Simulation summary

HSEsol predicts that ordered GaP0.8Sb0.2 (Cm) has a mean electron mass of 0.28 m_e.

r²SCAN gives ordered Sn0.5Ge0.5Se2 (P-42c) a mean electron mass of 0.19 m_e.

AM05 predicts that MgSc2GeO6 (R-3) (remark: doubtful) has a mean electron mass of 1.14 m_e.

rev-vdW-DF2 predicts that CaBiBS4 (C2/m) has a mean electron mass of 0.35 m_e.

GGA-PBEsol gives AgAl2O3Br (Cm) a mean electron mass of 0.30 m_e.

HISS predicts that Ag2PbGeCl6 (R3) has a mean electron mass of 0.90 m_e.

HSE predicts that lithium thallium iodide (LiTlI2) (Cmcm) has a mean electron mass of 0.42 m_e.

r²SCAN predicts that TiSiC2 (Pmc21) has a mean electron mass of 0.95 m_e.

LDA predicts that PbCd5Te3S3 (P1) has a mean electron mass of 0.16 m_e.

rSCAN gives AgF2H (P63/mmc) a mean electron mass of 0.56 m_e.

LDA predicts that Na2YSbSe4 (P2/m) has a mean electron mass of 0.21 m_e.

TASK predicts that LiC2N2Br (C2/m) has a mean electron mass of 2.45 m_e.

vdW-DF-C09 predicts that scandium silver selenide (ScAgSe2) (P-421m) has a mean electron mass of 0.93 m_e.

r²SCAN gives yttrium gallium aluminum nitride (Y3GaAlN5) (I4mm) (remark: doubtful) a mean electron mass of 0.16 m_e.

rev-vdW-DF2 predicts that AsSeCl (P3m1) has a mean electron mass of 0.28 m_e.

GGA-PBEsol predicts that lutetium gallium aluminum oxide (LuGaAl2O6) (R3m) has a mean electron mass of 0.36 m_e.

GGA-PBEsol gives CsNaMg2P2 (P4mm) a mean electron mass of 0.19 m_e.

v2-sregTM gives scandium copper aluminum oxide (ScCu2AlO4) (P-3m1) a mean electron mass of 0.62 m_e.

r²SCAN predicts that LiAl2TaO6 (Pnnm) has a mean electron mass of 1.60 m_e.

rVV10 gives Hf2Sn2Se5S3 (Cm) (remark: doubtful) a mean electron mass of 0.46 m_e.

r²SCAN predicts that K2BaSnI6 (R3) has a mean electron mass of 0.90 m_e.

PBEsol+U gives Co2SbAsTe2 (P21) (remark: doubtful: the gap is so narrow that the bands may be inverted) a mean electron mass of 2.05 m_e.

rVV10 gives ScSbSe3 (P21/m) a mean electron mass of 0.67 m_e.

r²SCAN predicts that CuBSSe (Cc) has a mean electron mass of 0.43 m_e.